Calculated properties

PBEsol on r2SCAN geometries predicts that vanadium diffusing by the vacancy mechanism in titanium silicon carbide (Ti3SiC2) (P63/mmc, #194) (occupying the Si lattice site, associated with a missing Si atom) (remark: the same calculation in r2SCAN missed its lab check; diffusion in real samples may be far faster) has a diffusion activation energy at the equilibrium vacancy concentration, bulk Si reference of 3.39 eV.

r²SCAN gives tin diffusing by the vacancy mechanism in molybdenum phosphide (MoP) (P-6m2, #187) (at a Mo lattice site with a paired Mo vacancy, rich limits bounded by the pure elements or by spontaneously forming vacancies, no competing compounds included) (remark: this method missed its lab check; a structure wasn't relaxed in its final electronic state; an upper bound; diffusion in real samples may be far faster) an activation energy of diffusion with equilibrium vacancies, Mo-rich of 5.57 eV and an activation energy of diffusion with equilibrium vacancies, P-rich of 4.16 eV.

RPBE on r2SCAN geometries predicts that bismuth diffusing by the vacancy mechanism in titanium trialuminide (TiAl3) (I4/mmm, #139) (at an Al lattice site with a paired Al vacancy, rich limits bounded by the pure elements or by spontaneously forming vacancies, no competing compounds included) (remark: the same calculation in r2SCAN missed its lab check; an upper bound; diffusion in real samples may be far faster) has an activation energy of diffusion with equilibrium vacancies, Ti-rich of 2.24 eV and an activation energy of diffusion with equilibrium vacancies, Al-rich of 2.76 eV.

RPBE on r2SCAN geometries predicts that Cd migration by the vacancy mechanism in Ti2AlN (P63/mmc) (on Al's site, paired with a vacancy of Al) (remark: the same calculation in r2SCAN missed its lab check; diffusion in real samples may be far faster) has a diffusion activation energy at the equilibrium vacancy concentration, bulk Al reference of 3.58 eV.

PBEsol on r2SCAN geometries gives bismuth diffusing by the vacancy mechanism in titanium nitride (TiN) (Fm-3m, #225) (at a Ti lattice site with a paired Ti vacancy, rich limits bounded by the pure elements or by spontaneously forming vacancies, no competing compounds included) (remark: the same calculation in r2SCAN missed its lab check; diffusion in real samples may be far faster) an activation energy of diffusion with equilibrium vacancies, Ti-rich of 5.76 eV and an activation energy of diffusion with equilibrium vacancies, N-rich of 3.23 eV.

RPBE on r2SCAN geometries predicts that osmium diffusing by the vacancy mechanism in nickel disilicide (NiSi2) (Fm-3m, #225) (at a Ni lattice site with a paired Ni vacancy, rich limits bounded by the pure elements or by spontaneously forming vacancies, no competing compounds included) (remark: the same calculation in r2SCAN missed its lab check; diffusion in real samples may be far faster) has an activation energy of diffusion with equilibrium vacancies, Ni-rich of 6.15 eV and an activation energy of diffusion with equilibrium vacancies, Si-rich of 5.21 eV.

r²SCAN predicts that Ir migration by the vacancy mechanism in Ta2C (P-3m1) (on Ta's site, paired with a vacancy of Ta, rich limits set by the pure elements or spontaneous vacancies, ignoring other compounds) (remark: this method missed its lab check; diffusion in real samples may be far faster) has an activation energy of diffusion with equilibrium vacancies, Ta-rich of 7.65 eV and an activation energy of diffusion with equilibrium vacancies, C-rich of 6.56 eV.

PBEsol on r2SCAN geometries predicts that cadmium diffusing by the vacancy mechanism in tantalum carbide (TaC) (Fm-3m, #225) (at a C lattice site with a paired C vacancy, rich limits bounded by the pure elements or by spontaneously forming vacancies, no competing compounds included) (remark: the same calculation in r2SCAN missed its lab check; diffusion in real samples may be far faster) has an activation energy of diffusion with equilibrium vacancies, Ta-rich of 3.07 eV and an activation energy of diffusion with equilibrium vacancies, C-rich of 3.50 eV.

optB86b-vdW on r2SCAN geometries predicts that gallium diffusing by the vacancy mechanism in intermetallic RuTi (Pm-3m, #221) (at a Ti lattice site with a paired Ti vacancy, rich limits bounded by the pure elements or by spontaneously forming vacancies, no competing compounds included) (remark: the same calculation in r2SCAN missed its lab check; an upper bound; diffusion in real samples may be far faster) has an activation energy of diffusion with equilibrium vacancies, Ru-rich of 4.72 eV and an activation energy of diffusion with equilibrium vacancies, Ti-rich of 6.25 eV.

optB86b-vdW on r2SCAN geometries predicts that sodium diffusing by the vacancy mechanism in niobium disilicide (NbSi2) (P6222, #180) (at a Si lattice site with a paired Si vacancy, rich limits bounded by the pure elements or by spontaneously forming vacancies, no competing compounds included) (remark: the same calculation in r2SCAN missed its lab check; diffusion in real samples may be far faster) has an activation energy of diffusion with equilibrium vacancies, Nb-rich of 2.36 eV and an activation energy of diffusion with equilibrium vacancies, Si-rich of 3.16 eV.

PBEsol on r2SCAN geometries predicts that bismuth diffusing by the vacancy mechanism in molybdenum (Mo) (Im-3m, #229) (occupying the Mo lattice site, associated with a missing Mo atom) (remark: the same calculation in r2SCAN missed its lab check on differences between solutes) has an intrinsic diffusion activation energy (equilibrium vacancies) of 3.88 eV and a Q at fixed vacancy concentration of 0.90 eV.

PBEsol on r2SCAN geometries predicts that Mn migration by the vacancy mechanism in ZrC (Fm-3m) (on Zr's site, paired with a vacancy of Zr, rich limits set by the pure elements or spontaneous vacancies, ignoring other compounds) (remark: the same calculation in r2SCAN missed its lab check; a lower path may be missing; diffusion in real samples may be far faster) has an activation energy of diffusion with equilibrium vacancies, Zr-rich of 10.72 eV and an activation energy of diffusion with equilibrium vacancies, C-rich of 9.75 eV.

optB86b-vdW on r2SCAN geometries gives iridium diffusing by the vacancy mechanism in titanium disilicide (TiSi2) (Cmcm, #63) (on the Si site, paired with a V_Si, axes a < c < b, rich limits from the pure elements or spontaneous vacancy formation, competing phases ignored) (remark: the same calculation in r2SCAN missed its lab check; diffusion in real samples may be far faster) an activation energy of diffusion with equilibrium vacancies, Ti-rich of 1.32 eV and an activation energy of diffusion with equilibrium vacancies, Si-rich of 2.16 eV.

optB86b-vdW on r2SCAN geometries gives hafnium diffusing by the vacancy mechanism in purple plague (AuAl2) (Fm-3m, #225) (at an Al lattice site with a paired Al vacancy, rich limits bounded by the pure elements or by spontaneously forming vacancies, no competing compounds included) (remark: the same calculation in r2SCAN missed its lab check; diffusion in real samples may be far faster) an activation energy of diffusion with equilibrium vacancies, Au-rich of 1.90 eV and an activation energy of diffusion with equilibrium vacancies, Al-rich of 2.56 eV.

RPBE on r2SCAN geometries predicts that tantalum diffusing by the vacancy mechanism in ruthenium aluminide (RuAl) (Pm-3m, #221) (initial Ta substitution on the Ru sublattice with an Ru vacancy, most stable pair places Ta on an Al site, chemical-potential bounds set by the pure elements or zero vacancy formation energy, no other compounds considered) (remark: the same calculation in r2SCAN missed its lab check; an upper bound; diffusion in real samples may be far faster) has an activation energy of diffusion with equilibrium vacancies, Ru-rich of 3.53 eV and an activation energy of diffusion with equilibrium vacancies, Al-rich of 2.26 eV.

optB86b-vdW on r2SCAN geometries predicts that nickel diffusing by the vacancy mechanism in zirconium disilicide (ZrSi2) (Cmcm, #63) (substitutional on the Zr site, bound to V_Zr, lattice parameters c < a < b, chemical-potential bounds set by elemental phases or spontaneous vacancies, no competing compounds) (remark: the same calculation in r2SCAN missed its lab check; diffusion in real samples may be far faster) has an activation energy of diffusion with equilibrium vacancies, Zr-rich of 6.72 eV and an activation energy of diffusion with equilibrium vacancies, Si-rich of 4.71 eV.